Simulation summary

AuAgRb2H6 (No. 139) | HSE06 hybrid DFT | calculated bandgap energy: 3.13 eV